Simulation summary

With DFT-PBE, we obtain for CdHgSeTe in P3m1, #156 a modulus of rigidity (Hill average) of 12.88 GPa, a VRH-averaged elastic modulus E of 34.76 GPa, an elastic stiffness constant C11 of 55.85 GPa, an elastic stiffness constant C12 of 32.08 GPa, an elastic stiffness constant C13 of 25.74 GPa and an elastic stiffness constant C33 of 68.38 GPa.

With PET-OMat-S (machine-learned potential), we obtain for Cd5ZnS2Se4 in P3m1 a modulus of rigidity (Hill average) of 17.33 GPa, a VRH-averaged elastic modulus E of 46.47 GPa, an elastic stiffness constant C11 of 71.31 GPa, an elastic stiffness constant C12 of 39.00 GPa, an elastic stiffness constant C13 of 32.95 GPa and an elastic stiffness constant C33 of 85.14 GPa.

Calculations on Ba2SbTaO6 in P4/mmm, #123 with MACE-MPA-0 (machine-learned potential) yield a modulus of rigidity (Hill average) of 54.37 GPa, a VRH-averaged elastic modulus E of 140.2 GPa, an elastic stiffness constant C11 of 220.2 GPa, an elastic stiffness constant C12 of 62.06 GPa, an elastic stiffness constant C13 of 67.95 GPa and an elastic stiffness constant C33 of 167.4 GPa.

Calculations on AgCuSn8 in C222, #21 with PET-MAD-S 1.6 (machine-learned potential) yield a modulus of rigidity (Hill average) of 9.67 GPa and a VRH-averaged elastic modulus E of 27.31 GPa.

Calculations on AuMnV2O7 in C2, #5 with PET-OMat-S (machine-learned potential) yield a modulus of rigidity (Hill average) of 33.59 GPa and a VRH-averaged elastic modulus E of 86.06 GPa.

Calculations on ordered Hg0.5Mg0.5S in Cm, #8 with PET-OMAD-S (machine-learned potential) yield a modulus of rigidity (Hill average) of 15.04 GPa and a VRH-averaged elastic modulus E of 41.45 GPa.

Calculations on Pb3SSeTe in P3m1, #156 with DFT-PBEsol yield a modulus of rigidity (Hill average) of 29.46 GPa, a VRH-averaged elastic modulus E of 74.37 GPa, an elastic stiffness constant C11 of 89.97 GPa, an elastic stiffness constant C12 of 27.06 GPa and an elastic stiffness constant C13 of 40.48 GPa.

Calculations on zinc-blende InN with DFT (r2SCAN) yield a modulus of rigidity (Hill average) of 55.18 GPa, a VRH-averaged elastic modulus E of 146.2 GPa, an elastic stiffness constant C11 of 177.7 GPa, an elastic stiffness constant C12 of 119.5 GPa, an elastic stiffness constant C44 of 84.57 GPa and an isotropic Poisson ratio (VRH) of 0.325.

In the lab, TiN (Fm-3m) shows a shear modulus of 173 GPa (Brillouin scattering), a Young's modulus of 440 GPa, a C11 of 631 GPa (cubic), a C12 of 165 GPa (cubic), a C44 of 163 GPa (cubic) and a Poisson's ratio of 0.19 (cubic). With CHGNet 0.3.0 (machine-learned potential), we obtain for rock-salt TiN in Fm-3m a modulus of rigidity (Hill average) of 73.66 GPa, a VRH-averaged elastic modulus E of 201.4 GPa, an elastic stiffness constant C11 of 389.9 GPa, an elastic stiffness constant C12 of 182.8 GPa, an elastic stiffness constant C44 of 58.50 GPa and an isotropic Poisson ratio (VRH) of 0.367.

With DFT-PBE, we obtain for YIn2N3 in P-3m1, #164 (in the YSc2N3 lattice) a modulus of rigidity (Hill average) of 110.8 GPa, a VRH-averaged elastic modulus E of 284.9 GPa, an elastic stiffness constant C11 of 393.0 GPa, an elastic stiffness constant C12 of 150.0 GPa and an elastic stiffness constant C13 of 132.8 GPa.

With PET-OMat-S (machine-learned potential), we obtain for LiYS2 in R-3m (on the lattice of LiScS2) a modulus of rigidity (Hill average) of 39.82 GPa, a VRH-averaged elastic modulus E of 102.4 GPa, an elastic stiffness constant C11 of 156.0 GPa, an elastic stiffness constant C12 of 61.84 GPa, an elastic stiffness constant C13 of 45.88 GPa and an elastic stiffness constant C33 of 111.0 GPa.

With rigid-ion Morse (force field), we obtain for Ba2TiO4 in I4/mmm, #139 a modulus of rigidity (Hill average) of 44.89 GPa, a VRH-averaged elastic modulus E of 117.4 GPa, an elastic stiffness constant C11 of 149.3 GPa, an elastic stiffness constant C12 of 75.44 GPa, an elastic stiffness constant C13 of 71.98 GPa and an elastic stiffness constant C33 of 182.2 GPa.